Nb2Pd (I4/mcm), (101) surface, 7.9 Å film by GGA-PBEsol -> electron work function 4.27 eV
hexagonal MgRuAs (P-62m, no. 189), (10-10) surface plane, 11.6 Å film by HSE12 -> electron work function 4.04 eV
Ti6C2O (P42/mnm), (001) surface, 18.3 Å film by HSEsol -> electron work function 3.20 eV
V$_2$GaC MAX phase, (11-20) surface plane, 4.4 Å film by HSE -> electron work function 4.12 eV
HfTiN (P3m1), (11-20) surface, 6.2 Å film by SOGGA -> electron work function 3.15 eV
trigonal SrLa$_2$ (P-3m1, no. 164), (10-10) surface plane, 6.6 Å film by r²SCAN -> electron work function 2.71 eV
CaZn4Al2 (I4/mmm), (101) surface, 4.1 Å film by vdW-DF3-opt2 (remark: doubtful) -> electron work function 4.62 eV
Ti2MnIn (P4/mmm), (110) surface, 8.5 Å film by GGA-PBEsol -> electron work function 4.49 eV
orthorhombic Ag$_2$PO$_4$ (Fddd, no. 70), (001) surface plane, 8.9 Å film by r²SCAN -> electron work function 6.94 eV
tricopper silicide, film, in (0001) orientation,, about 8 Å thick, with Au for the outermost Cu by BLYP (remark: doubtful) -> electron work function 4.70 eV
cubic VAl$_{12}$ (Im-3, no. 204), (001) surface plane, 3.8 Å film by r2SCAN+rVV10 -> electron work function 4.13 eV
YNi6Ge6 (P6/mmm), (10-11) surface, 3.8 Å film by r2SCAN+rVV10 -> electron work function 4.55 eV
PtPd8Sn2, (001) film, about 12 Å thick (on the ordered crystal's own axes), with Au for the outermost Pd by AM05 -> electron work function 4.58 eV
orthorhombic LaRu$_2$B$_2$ (Fddd, no. 70), (010) surface plane, 9.1 Å film by HSE -> electron work function 3.94 eV
orthorhombic BaSr$_2$Pd (Cmcm, no. 63), (001) surface plane, 5.2 Å film by HSE -> electron work function 2.33 eV
MgTiZn$_2$, film, in (110) orientation,, about 9 Å thick, with Ag for the outermost Mg by GGA-PBEsol -> electron work function 4.38 eV
orthorhombic TiAu$_2$Zn$_2$ (Cmcm, no. 63), (110) surface plane, 8.2 Å film by r2SCAN-L -> electron work function 4.19 eV
rhombohedral HfZr$_2$MoC$_4$ (R3m, no. 160), (11-20) surface plane, 8.1 Å film by N12 -> electron work function 3.15 eV
orthorhombic Rh$_2$Ge (Pnma, no. 62), (100) surface plane, 8.1 Å film by HISS -> electron work function 4.60 eV
Be2Re, (10-10) film, about 11 Å thick, with Ga for the outermost Be by HSE -> electron work function 4.36 eV
monoclinic Mo$_2$ReSSe$_5$ (Cm, no. 8), 2D form, 1 layer by r2SCAN+SOC (remark: doubtful) -> electron work function 4.22 eV
tetragonal Ta$_4$Cr (I4/m, no. 87), (100) surface plane, 10.8 Å film by r2SCAN+rVV10 -> electron work function 4.10 eV
cubic PtGaGe (F-43m, no. 216), (110) surface plane, 10.5 Å film by DFT-LDA -> electron work function 5.03 eV
tetragonal BaCaLa (P4/nmm, no. 129), (100) surface plane, 9.8 Å film by DFT-LDA -> electron work function 2.73 eV
Nb2CN (Imm2), (100) surface, 7.4 Å film by GGA-PBEsol -> electron work function 4.04 eV
Y3CBi (P63/mmc), (10-10) surface, 11.7 Å film by GGA-PBEsol -> electron work function 3.52 eV
tetragonal TaPt (P4/nmm, no. 129), (110) surface plane, 11.8 Å film by GGA-PBEsol -> electron work function 4.82 eV
rhombohedral Ta$_3$C$_2$ (R-3c, no. 167), (0001) surface plane, 9.9 Å film by TM -> electron work function 4.98 eV
orthorhombic Rh$_3$Ni (Pmmm, no. 47), (110) surface plane, 6.5 Å film by r²SCAN (remark: doubtful) -> electron work function 5.02 eV
CoNi3 (R-3m), (10-10) surface, 4.2 Å film by r²SCAN -> electron work function 4.64 eV
rhombohedral WCo (R-3m, no. 166), (11-20) surface plane, 8.0 Å film by r²SCAN -> electron work function 4.14 eV
rhombohedral IrCu$_3$ (R-3m, no. 166), (11-20) surface plane, 7.8 Å film by r2SCAN+SOC -> electron work function 4.46 eV